Calculated properties

When adsorbed atomic O on the (100) surface of TiN (space group Fm-3m) (unreconstructed, with the step along [010], on the vicinal (501) surface with terraces 10.5 Å wide, one O per 8.4 Å of step, with O at the step, bonded to 1 N of the step's edge) is calculated with GGA-PBEsol (remark: not checked against measurements; on a coarse k-mesh; may be a saddle), the site energy referenced to the most favourable position at the step is 3.53 eV.
We ran GGA-PBEsol on atomic chlorine adsorbed on the (110) surface of nickel monoaluminide (space group Pm3̄m, No. 221) (unreconstructed, with the step along [1-11], on the vicinal (5 4 -1) surface with terraces 10.5 Å wide, one Cl per 9.9 Å of step, with Cl at the step, bonded to 1 Ni of the step's edge, 1 Al of the terrace and 1 Ni of the terrace) (remark: not checked against measurements; on a coarse k-mesh; may be a saddle) and found that its site energy referenced to the most favourable position at the step is 0.56 eV.